DFT results

Compound	System	Method	H-B Mayer bond order (additional bond between the two reactants)	Total Hirshfeld charge on the first reactant's atoms [e]
the reactant complex of the gas-phase ligand exchange HfHI3 + BH3 → HfH2I2 + BH2I	singlet	ωB97X-D3(BJ)	0.64	0.13